Simulation summary

1. tetragonal ordered Hf$_{0.25}$Ti$_{0.75}$O$_2$ (#121): MACE-MPA-0 (machine-learned potential) (remark: doubtful: the cell and its end members may not have kept one structure) mixing enthalpy with respect to P42/nmc HfO$_2$ and P42/nmc TiO$_2$ -5.333 meV atom⁻¹
2. Hf3TiO8 (I-42m): SCAN (remark: doubtful: it includes the strain energy of another functional's geometry) mixing enthalpy with respect to P42/nmc HfO$_2$ and P42/nmc TiO$_2$ -27.46 meV atom⁻¹